Computed values

OH-terminated amorphous SiO₂ (4.1 OH nm⁻²), reaction O-H* + O-B(OiPr)2* → (O)2B(OiPr)* + iPrOH (later ligand exchange; following O-H* + B(OiPr)3 → O-B(OiPr)2* + iPrOH; the grafted B is bonded to one O of the surface), 1.45 nm² supercell | HSE06-D3(BJ)//r2SCAN+rVV10 (remark: one patch of a glass that a learned potential made) | calculated gap of the thin slab with its surface states (before the step) 7.06 eV | highest occupied level of the slab (before the step, relative to vacuum) -8.33 eV | lowest unoccupied level of the slab (before the step, relative to vacuum) -1.28 eV | calculated gap of the thin slab with its surface states (at the transition state) 6.20 eV | calculated gap of the thin slab with its surface states (after the step, with any gaseous product gone) 7.24 eV | highest occupied level of the slab (after the step, with any gaseous product gone, relative to vacuum) -8.60 eV
(2×1)-reconstructed Si₀.₅Ge₀.₅(100) surface with each dimer atom terminated by one hydrogen atom, etch step (*Ge)(*Si)GeF2 + HF(g) → (*Ge)GeF3 + *SiH (HF breaking the Ge-Si back bond; once the site has reacted with 1 HF), the Ge whose 2.39 Å bond is severed, initially bonded to F (1.75, 1.77 Å), Si (2.39 Å) and Ge (2.43 Å), simulation cell of 1.22 nm² | HSE06-D3(BJ)//r2SCAN+rVV10 (remark: its k-points omit Γ, so the gap may be too wide; one random arrangement of the alloy) | calculated gap of the thin slab with its surface states (before the step) 2.13 eV | highest occupied level of the slab (before the step, relative to vacuum) -5.65 eV | lowest unoccupied level of the slab (before the step, relative to vacuum) -3.52 eV | calculated gap of the thin slab with its surface states (at the transition state) 1.81 eV | calculated gap of the thin slab with its surface states (with the products adsorbed) 2.24 eV